Simulation summary

* tetragonal Co2 Ni1 Si6 [No. 139], (100)-oriented surface, d_slab = 7.5 Å: PBEsol (remark: doubtful: the cell's symmetry or starting geometry may have kept it from a lower structure) work function 5.08 eV
* Cu2SeTe [Pmm2], sheet, 3 layers: LDA (remark: doubtful) work function 5.42 eV
* tetragonal copper(II) oxide [No. 131], (101)-oriented surface, d_slab = 7.5 Å: LDA work function 5.68 eV [measured: CuO (C2/c): work function = 5.34 eV (photoelectric threshold of semiconductor, surface possibly not fully clean)]
* tetragonal Cu1 O2 Sn1 [No. 99], 2D form, 1-layer-thick film: LDA (remark: doubtful) work function 5.41 eV
* Janus PtSSe [P3m1], sheet, 3 layers: LDA (remark: doubtful) work function 5.80 eV
* LiCdPtSn [F-43m], (110) surface, 9.2 Å film: r2SCAN (remark: doubtful) work function 4.01 eV
* orthorhombic C1 N2 Nb2 Ti1 [No. 44], (010)-oriented surface, d_slab = 4.3 Å: PBEsol work function 3.12 eV
* orthorhombic Ge3 Pd5 Pt1 [No. 38], (010)-oriented surface, d_slab = 11.5 Å: vdW-DF-cx work function 4.61 eV
* monoclinic Nb1 S4 W1 [No. 8], 2D form, thickness of 2 layers: LDA work function 6.12 eV
* epsilon-titanium dihydride, (101)-oriented surface, d_slab = 10.1 Å: LDA work function 4.48 eV
* rhombohedral C1 O1 Sc2 [No. 166], (10-10)-oriented surface, d_slab = 3.7 Å: LDA work function 3.36 eV
* rhombohedral B2 C1 Te1 [No. 160], 2D form, thickness of 4 layers: rVV10 (remark: doubtful) work function 4.31 eV
* orthorhombic ordered NbW0.5Mo1.5 [No. 35], (010)-oriented surface, d_slab = 4.5 Å: PBEsol work function 4.55 eV
* rock-salt indium monotelluride, (001)-oriented surface, d_slab = 9.4 Å: PBE work function 4.47 eV
* Hf2CN [P-3m1], (10-10) surface, 11.0 Å film: PBEsol work function 3.41 eV
* Ge1 S2 Se4 Sn2, arsenic incorporated on the selenium sublattice (site 1 of 4) in a sheet, doped with 12.5% arsenic: PBE (remark: doubtful) work function 4.63 eV
* tetragonal Ga1 Ni2 Zn1 [No. 123], (110)-oriented surface, d_slab = 8.1 Å: PBE work function 4.80 eV
* orthorhombic Nb2 Zr1 [No. 69], (010)-oriented surface, d_slab = 4.9 Å: PBE work function 4.34 eV
* trigonal Mo1 N2 Ti1 [No. 164], (10-10)-oriented surface, d_slab = 7.4 Å: r²SCAN+SOC work function 4.22 eV
* tetragonal La1 Ni1 Si1 [No. 109], (100)-oriented surface, d_slab = 6.3 Å: r2SCAN work function 3.44 eV
* silver subfluoride (Ag2F) [No. 164], (10-10)-oriented surface, d_slab = 10.2 Å: r²SCAN+D3(BJ) work function 4.96 eV
* tetragonal Al2 Fe1 Mn1 [No. 123], (110)-oriented surface, d_slab = 6.1 Å: PBEsol work function 4.82 eV
* tetragonal Ge1 Si1 W1 [No. 107], (110)-oriented surface, d_slab = 11.5 Å: PBEsol work function 4.41 eV
* tetragonal Co1 Hf1 Ni1 Si2 [No. 119], (100)-oriented surface, d_slab = 3.7 Å: vdW-DF-cx work function 4.30 eV